First-principles data

- rock-salt BP: LDA density of states within about 0.2 eV of the Fermi level 0.377 states/eV per atom, mean Fermi velocity 10.72 10⁵ m/s, energy relative to the zinc blende structure 1045 meV/atom
- HfSTe, two-dimensional (2D) nanosheet, under an in-plane biaxial strain of +2.25%: PBE (remark: doubtful) ionization energy 5.61 eV
- ZnSiP2 (space group #40): revPBE formation energy -0.22 eV/atom; vs lab value: ZnSiP2 (I-42d): formation enthalpy = -123.9 kJ/mol
- alpha-AgSbS2 (space group #15), uniaxial strain ε = +1.5% along [001]: PBE mean electron effective mass 0.63 m_e
- InSb (space group #123): r2SCAN density of states within about 0.2 eV of the Fermi level 0.540 states/eV per atom
- NiSi2 (space group #225), +3% (110) biaxial strain: PBEsol (remark: doubtful) energy relative to the unstrained cell 16.91 meV/atom
- GeSn2N4 (space group P21/m): SevenNet-l3i5 (machine-learned potential) volume 15.8 Å³/atom
- GeTe, sheet: HSE06 electron affinity 3.29 eV